First-principles data

[HSE06] hexagonal InS2Sc (11-20) surface (space group P63/mmc, No. 194), film 9.2 angstroms in thickness: ionization energy = 4.47 eV
[N12-SX] tetragonal Cl4Cs2Mg (100) surface (space group I4/mmm, No. 139), film 7.6 angstroms in thickness: ionization energy = 6.33 eV